DFT results

formula & space group & method & E_f [eV/atom] & observed \\
\hline
Cs2S & Pnma, orthorhombic & r2SCAN+U+rVV10 & -1.28 & formation enthalpy -360 kJ/mol (298 K) \\
AgAlSeS & I212121 & r2SCAN+rVV10 & -0.80 & - \\
Ga2Rh2Sr & Fddd, orthorhombic & r²SCAN & -0.77 & - \\
GeNa3Te3 & P2_1/c, monoclinic & r2SCANh & -0.82 & - \\
AsMgPd3 & Pnma, orthorhombic & r2SCAN+rVV10 & -0.43 & - \\
Br3Cr & P6_3/mcm, hexagonal & r2SCAN+U+rVV10 & -0.96 & Br3Cr (R-3): formation enthalpy -433 kJ/mol (298 K) \\
Ba2CuO6Os & I4/mmm, tetragonal & r²SCAN & -1.95 & - \\
Hf3O8Sn & P2, monoclinic & r2SCAN+rVV10 & -3.35 & - \\